Calculated properties

| Compound | Functional | Remark | E<sub>th</sub> (thermochemical, 0 K) [eV] |
|---|---|---|---|
| gas-phase dissociative electron attachment e⁻ + Mo(O)MeCl → MoMeCl + O⁻ | PBE0-D3(BJ)//ωB97X-D3(BJ) | not checked against measurements | 5.06 |